* HfMoN₂ (P6̄m2, #187), -0.75% biaxial strain parallel to (101̄0): PET-MAD-S 1.6 (machine-learned potential) volume 10.9 Å³ per atom
* ZnHfO₃ (R3c, #161): PBEsol volume 11.4 Å³ per atom
* MnCdNi₂ (I4/mmm, #139), at the lattice parameters of MnCdAl₂: PBEsol average nearest-neighbor distance 2.767 Å, mean distance between the nickel site and the 12 closest atoms 2.789 Å
* Co₂Ni₃Al₃ (Amm2, #38): SevenNet-0 (machine-learned potential) (remark: doubtful: it relaxed to a cell whose proportions differ from the given one's by over 8%) volume 11.7 Å³ per atom
* SiO₂ (P2₁2₁2₁, #19), +2% biaxial strain parallel to (010): GLLB-SC effective mass of electrons 0.59 m₀; vs experiment: SiO2 (amorphous): electron mass = 0.5 m_e (film, tunnelling effective mass, thermally grown thin oxide, Fowler-Nordheim tunnelling)
* ordered PtCoGe₀.₅Si₁.₅ (Pm, #6): LAK density of states within about 0.2 eV of the Fermi energy 0.180 states/eV per atom
* FeSbSe (P2₁/c, #14): r2SCAN (remark: doubtful) effective mass of electrons 3.79 m₀
* fcc NpH₂, +2.4% biaxial (001) strain at constant perpendicular cell length: HSE06 (remark: not the ground state) density of states within about 0.2 eV of the Fermi energy 0.454 states/eV per atom, spin polarisation of the electronic states near the Fermi level 54.73 %, max. atomic spin moment ms 2.995 μB
* C₂H₃P (Cmc2₁, #36), under 4.5 GPa pressure: rVV10 volume 10.1 Å³ per atom
* Cd₂InTaO₆ (R3, #146): PET-OMat-S (machine-learned potential) lowest q = 0 optical phonon frequency ν_opt (minus sign if imaginary) 63.86 cm^-1
* Tl2PdS2 (Cmc21), on the lattice of K2PdS2: PBE0 theoretical E_gap 1.17 eV
* Os₂PO₅ (I4₁/amd, #141): HSE06 density of states within about 0.4 eV of the Fermi energy 0.042 states/eV per atom
* Ir₃CuAl₆ (P3m1, #156), -2% biaxial strain parallel to (0001): r2SCAN out-of-plane strain ε⊥ for the (0001) orientation 1.438 %
* CsRb2CdF5 (Immm), -2.25% biaxial strain in the (100) plane, other dimensions held: r2SCAN strain energy 7.541 meV/atom, avg. in-plane stress (+ = tension) -2.319 GPa
* Sc5SeS4 (R-3m): HSE06 formation enthalpy -1.98 eV/atom
* Sb2Se2Te (R3m), +2.4% shear strain between [11-20] and [0001]: HSE06+D3 theoretical minimum direct band gap 0.652 eV, strain energy 0.615 meV/atom, shear component of the stress tensor 0.369 GPa
* ordered HfSe₀.₇₅Te₁.₂₅, two-dimensional crystal, both in-plane lattice constants changed by +0.75%: PBEsol density of states within about 0.2 eV of the Fermi energy 0.253 states/eV per atom, strain energy 0.588 meV/atom, avg. in-plane σ2D (tension > 0) 0.430 N/m
* Sc₂Ti₂Ni₇Pd₅ (I4̄2m, #121), -3% biaxial strain parallel to (001): PBEsol volume 12.7 Å³ per atom
* Cd2PCl (R3m): PBEsol elastic stiffness constant C44 5.72 GPa, ν_VRH 0.372, isotropic aggregate VP 3.191 km s⁻¹, polycrystalline transverse sound velocity 1.439 km s⁻¹, Debye temperature from elastic constants 160.7 K
* RbCdInI4Br2 (C2), -1.5% biaxial strain in the (001) plane: HSE06 theoretical E_gap 3.00 eV
* ZrSn₂S₄Se₂ (Cm, #8), ε_[010] = +1.6%, uniaxial: rev-vdW-DF2 (remark: doubtful) reciprocal of the direction-averaged inverse hole effective mass 0.682 m₀
* Bi₁₂HfO₂₀ (I23, #197): MACE-MPA-0 (machine-learned potential) (remark: without LO-TO splitting) highest phonon wavenumber at q = 0 (without LO–TO splitting) 667 cm^-1
* SrSn3Ti4O12 (Amm2), -1.5% uniaxial strain along [010], other dimensions held: r2SCAN theoretical E_gap 1.49 eV
* In₄Al₂NSb₅ (Pm, #6): PBEsol density of states within about 0.4 eV of the Fermi energy 0.178 states/eV per atom